First-principles data

AsBiMg2O6 (#63), (110) face
functional: r2SCAN
surface energy: 0.94 J m-2